Calculated properties

When Ni(cyclo[C(CHCH3)CHCHCHCH]) adsorbed on Ni-terminated δ-Ni2Si(100) (axes b < a < c) precovered with 15.3 Si per nm² (surface cell area 1.05 nm²) is calculated with RPBE//rev-vdW-DF2 (remark: the same calculation in rev-vdW-DF2 missed its lab check on clean surfaces), the formation energy (against Ni(s), CH4(g) and H2(g)) is 7.81 eV.
When chlorine interstitial close to the amorphous HfO₂/amorphous In₃GaZn₂O₈ interface (0.3 Å into the amorphous In3GaZn2O8 from interface 2, bonded to 1 O + 1 Zn at charge +1, bonded to 2 Hf + 1 Zn at charge -1, Fermi level at the VBM of amorphous In3GaZn2O8, against Cl2 molecules) is calculated with HSE (remark: one site in one model; includes a wider rearrangement of the stack; not converged with the cell's size; not checked against measurements), the formation energy (charge +1) is 0.83 eV and the formation energy (charge 0) is 2.98 eV.